orthorhombic CaLaYO4 in No. 62 | r²SCAN | density 5.38 g/cm³ | energy above competing phases 48 meV/atom | cohesive energy 6.64 eV/atom
CuSn4S8 in F-43m | r²SCAN | density 4.56 g/cm³ | energy above competing phases 22 meV/atom | cohesive energy 3.58 eV/atom | states at Fermi level 0.23 per eV per atom
hexagonal InTaN2 in No. 194 | r²SCAN | density 11.72 g/cm³ | energy above competing phases 408 meV/atom | cohesive energy 5.42 eV/atom
triclinic Mg8Cu9Be4 in No. 1 | GGA-PBEsol | density 4.60 g/cm³ | energy above competing phases 73 meV/atom | states at Fermi level 0.35 per eV per atom
orthorhombic In2SbAs in No. 19 | r²SCAN+rVV10 | density 5.77 g/cm³ | cohesive energy 2.99 eV/atom
monoclinic As3Se4 in No. 12 | r²SCAN+D4 | density 5.51 g/cm³ | energy above competing phases 131 meV/atom | states at Fermi level 0.23 per eV per atom
tetragonal Cr3Fe in No. 123 | r²SCAN | density 7.10 g/cm³ | energy above competing phases 241 meV/atom | cohesive energy 3.54 eV/atom | states at Fermi level 0.28 per eV per atom
Mo3Ir3Pd in P63/m | r²SCAN+rVV10 | density 15.75 g/cm³ | cohesive energy 6.62 eV/atom | states at Fermi level 0.82 per eV per atom
monoclinic Hf3Zr3O10Se2 in No. 7 | r²SCAN+rVV10 | density 8.37 g/cm³ | cohesive energy 7.42 eV/atom
monoclinic NaYMgMoO6 in No. 7 | r²SCAN | density 4.82 g/cm³ | cohesive energy 5.72 eV/atom
tetragonal Ti2Co2SnTe in No. 122 | r²SCAN | density 7.59 g/cm³ | energy above competing phases -22 meV/atom | cohesive energy 4.60 eV/atom
ScRu2Ga in P4/mmm | r²SCAN | density 8.92 g/cm³ | energy above competing phases -2 meV/atom | cohesive energy 5.38 eV/atom | states at Fermi level 0.78 per eV per atom
YCo2Si2 in I4/mmm | r²SCAN | density 6.05 g/cm³ | energy above competing phases -96 meV/atom | cohesive energy 5.34 eV/atom | states at Fermi level 0.42 per eV per atom
cubic LiTl8YCu6F24 in No. 200 | GGA-PBEsol | density 7.42 g/cm³
Hf4C3N in Pm-3m | r²SCAN | density 12.94 g/cm³ | energy above competing phases 2 meV/atom | cohesive energy 8.03 eV/atom | states at Fermi level 0.16 per eV per atom
TbGa3 in Pm-3m | r²SCAN | density 7.99 g/cm³ | energy above competing phases 44 meV/atom | states at Fermi level 0.42 per eV per atom